DFT results

formula & space group & functional & volume [Å^3/atom] \\
\hline
CsRbNa$_{2}$SeS & Amm2 & hybrid DFT (HSE06) & 31.0 \\